Computed values

| formula | symmetry | case | theory | remark | result |
|---|---|---|---|---|---|
| silicon | - | Au-O pair (Au_Si–O_i), net spin 0 μB at charge +1 and 1 μB at charge 0 | r²SCAN | from an extrapolated curve; such barriers missed their lab check, and real ones can be far lower | height of the crossing point above the initial-state minimum in the configuration coordinate diagram, electron capture at q = +1 0.95 eV |
| IGZO | No. 10 | W-O pair (W_In–O_i), with its cations ordered, on the In site with 6 O neighbours at a mean 2.19 Å, net spin 1 μB at charge +2 and 0 μB at charge +1, in a metastable form at charge +1 | DD-r2SCAN | one charge is never the lowest (negative U); from an extrapolated curve; such barriers missed their lab check, and real ones can be far lower | ΔE_b for hole capture, q = +1 (classical, from potential energy curves along the configuration coordinate) 0.02 eV |
| cubic Y2O3 | Ia-3 | interstitial O, net spin 0 μB at charge +2 and 1 μB at charge +1 | DD-r2SCAN | the carrier changes its orbital on the way; one vibration describes it poorly; the host also self-traps holes; such barriers missed their lab check, and real ones can be far lower | ΔE_b for hole capture, q = +1 (classical, from potential energy curves along the configuration coordinate) 1.33 eV |
| monoclinic hafnium dioxide | No. 14 | C-La pair (C_O–La_Hf), on the O site with 4 Hf neighbours at a mean 2.20 Å, net spin 1 μB at charge 0 and 0 μB at charge -1 | DD-r2SCAN | the host also self-traps holes; such barriers missed their lab check, and real ones can be far lower | ΔE_b for hole capture, q = -1 (classical, from potential energy curves along the configuration coordinate) 1.56 eV; activation barrier for capture of a hole at charge -1, Marcus model 1.43 eV |
| m-zirconium oxide | - | Sr incorporated on the Zr sublattice, net spin 1 μB at charge +1 and 0 μB at charge 0 | HISS | the same atoms are lower as another defect; the host also self-traps holes; such barriers missed their lab check, and real ones can be far lower | ΔE_b for hole capture, q = 0 (classical, from potential energy curves along the configuration coordinate) 0.01 eV; activation barrier for capture of a hole at charge 0, Marcus model 0.01 eV |
| HZO | No. 7 | Si-vacancy pair (Si_Hf–V_O), on the O site with 2 Hf + 1 Zr neighbours at a mean 2.11 Å, net spin 0 μB at charge +2 and 1 μB at charge +1 | r²SCAN | one charge is never the lowest (negative U); from an extrapolated curve; such barriers missed their lab check, and real ones can be far lower | height of the crossing point above the initial-state minimum in the configuration coordinate diagram, electron capture at q = +2 0.00 eV; electron capture barrier from Marcus theory (initial charge state +2) 0.00 eV |
| gallium(III) nitride | - | B-Ca pair (B_Ga–Ca_Ga), net spin 1 μB at charge 0 and 0 μB at charge -1 | HSE | such barriers missed their lab check, and real ones can be far lower | height of the crossing point above the initial-state minimum in the configuration coordinate diagram, electron capture at q = 0 0.75 eV; electron capture barrier from Marcus theory (initial charge state 0) 0.70 eV; activation barrier for capture of a hole at charge -1, Marcus model 0.03 eV |
| beta-gallia | - | K incorporated on the Ga sublattice, on the Ga site with 4 O neighbours at a mean 1.84 Å, net spin 4 μB at charge +2 and 3 μB at charge +1, in a metastable form at charge +1 | DD-r2SCAN | the same atoms are lower as another defect; the spin is unsure; from an extrapolated curve; such barriers missed their lab check, and real ones can be far lower | height of the crossing point above the initial-state minimum in the configuration coordinate diagram, electron capture at q = +2 1.83 eV |
| zinc(II) oxide | - | As incorporated on the O sublattice, net spin 2 μB at charge +1 and 1 μB at charge 0 | r²SCAN | from an extrapolated curve; such barriers missed their lab check, and real ones can be far lower | height of the crossing point above the initial-state minimum in the configuration coordinate diagram, electron capture at q = +1 0.02 eV; ΔE_b for hole capture, q = 0 (classical, from potential energy curves along the configuration coordinate) 0.00 eV |
| aluminum nitride | - | K incorporated on the Al sublattice, net spin 0 μB at charge 0 and 1 μB at charge -1 | HSE | the spin is unsure; may be a broken-symmetry spin state; the carrier changes its orbital on the way; from an extrapolated curve; such barriers missed their lab check, and real ones can be far lower | ΔE_b for hole capture, q = -1 (classical, from potential energy curves along the configuration coordinate) 0.24 eV |
| bixbyite indium sesquioxide | - | Hg incorporated on the In sublattice, on the In site with 6 O neighbours at a mean 2.19 Å, net spin 0 μB at charge +1 and 1 μB at charge 0 | r²SCAN | such barriers missed their lab check, and real ones can be far lower | height of the crossing point above the initial-state minimum in the configuration coordinate diagram, electron capture at q = +1 0.06 eV; electron capture barrier from Marcus theory (initial charge state +1) 0.15 eV |
| 4H-silicon carbide | - | S-vacancy pair (S_C–V_C), on the hexagonal site of C and the quasi-cubic site of C, net spin 0 μB at charge +2 and 1 μB at charge +1 | HSE | from an extrapolated curve; such barriers missed their lab check, and real ones can be far lower | height of the crossing point above the initial-state minimum in the configuration coordinate diagram, electron capture at q = +2 0.36 eV |